Computed values

At the r2SCAN level, Cu2 Ge4 Y3 (space group C2/m) shows a shortest Cu–Ge distance of 2.31 Å, a shortest Y–Cu distance of 3.03 Å and a shortest Y–Ge distance of 3.05 Å.
At the r2SCAN level, Ce3 N4 (space group R-3m) shows a shortest Ce–N distance of 2.24 Å.
According to r2SCAN, Cu1 Rh4 Sn3 Sr2 (space group P-4m2) has a shortest Rh–Cu distance of 2.60 Å, a shortest Rh–Sn distance of 2.60 Å and a shortest Sr–Rh distance of 3.38 Å.
According to r2SCAN+rVV10, Mg1 Pu1 Rb1 Te3 (space group P21/m) has a shortest Mg–Te distance of 2.73 Å, a shortest Pu–Te distance of 3.10 Å and a shortest Rb–Te distance of 3.64 Å.
According to r2SCAN+rVV10, BaLaIr (space group P-3m1) has a shortest La–Ir distance of 2.80 Å and a shortest Ba–Ir distance of 3.28 Å.
At the r2SCAN level, Ge1 Ni4 Si1 Sr2 (space group P-3m1) shows a shortest Ni–Si distance of 2.36 Å, a shortest Ni–Ge distance of 2.37 Å and a shortest Sr–Ni distance of 2.94 Å.
At the r2SCAN+U+rVV10 level, Br6 K2 Ti1 Tl1 (space group P-1) shows a shortest Ti–Br distance of 2.59 Å, a shortest Tl–Br distance of 3.20 Å and a shortest K–Br distance of 3.26 Å.
At the r2SCAN+U level, Ac2 Cu1 Ni1 O6 (space group Fm-3m) shows a shortest Ni–O distance of 1.92 Å, a shortest Cu–O distance of 1.98 Å and a shortest Ac–O distance of 2.76 Å.
At the r2SCAN level, F12 Fr4 Hg3 Rb1 (space group Im-3m) shows a shortest Hg–F distance of 2.10 Å, a shortest Rb–F distance of 2.62 Å and a shortest Fr–F distance of 3.33 Å.
According to r2SCAN, Ag1 Au2 In2 (space group P4/mbm) has a shortest Au–In distance of 2.78 Å and a shortest Ag–Au distance of 2.88 Å.
At the r2SCAN level, Sr3Pd2Au3 (space group Cmcm) shows a shortest Pd–Au distance of 2.68 Å, a shortest Sr–Au distance of 3.18 Å and a shortest Sr–Pd distance of 3.21 Å.
According to r2SCAN, Li1 Pa3 S8 Sc3 (space group R-3m) has a shortest Sc–S distance of 2.59 Å, a shortest Li–S distance of 2.64 Å and a shortest Pa–S distance of 2.76 Å.
According to r2SCAN, Au1 Ge3 La4 (space group Pmm2) has a distance between nearest germanium atoms of 2.79 Å, a shortest Au–Ge distance of 2.81 Å, a shortest La–Au distance of 3.16 Å and a shortest La–Ge distance of 3.17 Å.
According to r2SCAN, Ca2 Ge3 In1 Pt4 (space group P-4m2) has a shortest Pt–Ge distance of 2.42 Å, a shortest Pt–In distance of 2.65 Å and a shortest Ca–Pt distance of 3.24 Å.
At the r2SCAN level, LaYGa6 (space group P-6m2) shows a distance between nearest gallium atoms of 2.69 Å, a shortest Y–Ga distance of 3.10 Å and a shortest La–Ga distance of 3.14 Å.
According to r2SCAN, Hf3TaGa2 (space group Fmm2) has a distance between nearest gallium atoms of 2.60 Å, a shortest Hf–Ga distance of 2.79 Å and a shortest Ta–Ga distance of 2.80 Å.
According to r2SCAN, Fe3 Nb2 Ni1 (space group P63/mmc) has a distance between nearest iron atoms of 2.37 Å, a shortest Fe–Ni distance of 2.44 Å and a shortest Nb–Ni distance of 2.81 Å.
At the r2SCAN level, manganese aluminum (space group I41/amd) shows a shortest Mn–Al distance of 2.60 Å.
At the r2SCAN+rVV10 level, C24H20Cl2CuN4O4 (space group P-1) shows a shortest H–Cl distance of 2.20 Å.
At the r2SCAN+rVV10 level, Tl2SeBr2Cl4 (space group I4/m) shows a shortest Se–Cl distance of 2.41 Å, a shortest Se–Br distance of 2.57 Å and a shortest Tl–Cl distance of 3.41 Å.
According to r2SCAN+rVV10, Cr1 Ge1 K1 Se3 (space group P21/m) has a shortest Ge–Se distance of 2.43 Å, a shortest Cr–Se distance of 2.50 Å and a shortest K–Se distance of 3.26 Å.
According to r2SCAN+rVV10, Ba2 Hf1 Mn1 Te5 (space group Cmc21) has a shortest Mn–Te distance of 2.64 Å, a shortest Hf–Te distance of 2.85 Å and a shortest Ba–Te distance of 3.38 Å.
According to r2SCAN, LaNi2Si (space group P63/mmc) has a shortest Ni–Si distance of 2.36 Å and a shortest La–Ni distance of 2.93 Å.
According to r2SCAN, Au1 Mg2 Pt1 (space group P4/mmm) has a shortest Mg–Pt distance of 2.73 Å and a shortest Mg–Au distance of 2.84 Å.
At the r2SCAN+rVV10 level, As2 Cs5 Ga1 (space group R-3m) shows a shortest Ga–As distance of 2.26 Å, a shortest Cs–As distance of 3.68 Å and a distance between nearest cesium atoms of 4.45 Å.
According to r2SCAN+rVV10, Be1 Hg1 Te2 (space group Pmc21) has a shortest Be–Te distance of 2.43 Å and a shortest Hg–Te distance of 2.80 Å.
According to r2SCAN, Au1 Ca1 Ga1 La1 (space group F-43m) has a shortest Ca–Au distance of 3.21 Å, a shortest La–Au distance of 3.21 Å and a shortest La–Ga distance of 3.21 Å.
At the r2SCAN level, CaYPd4Sn2 (space group P-6m2) shows a shortest Pd–Sn distance of 2.72 Å, a shortest Y–Pd distance of 2.92 Å and a shortest Ca–Pd distance of 3.04 Å.
At the r2SCAN level, Au3 Ba6 Mg1 (space group P21/m) shows a distance between nearest gold atoms of 3.02 Å, a shortest Mg–Au distance of 3.14 Å and a shortest Ba–Au distance of 3.25 Å.
At the r2SCAN+rVV10 level, Cs1 Np1 Pd1 Te3 (space group P21/m) shows a shortest Pd–Te distance of 2.64 Å, a shortest Np–Te distance of 3.05 Å and a shortest Cs–Te distance of 3.80 Å.
At the r2SCAN+rVV10 level, Ce1 Pm3 S8 Tl4 (space group R-3m) shows a shortest Pm–S distance of 2.83 Å, a shortest Ce–S distance of 2.85 Å and a shortest Tl–S distance of 3.22 Å.
According to r2SCAN, Ru1 V8 (space group I4/mmm) has a distance between nearest vanadium atoms of 2.56 Å and a shortest V–Ru distance of 2.58 Å.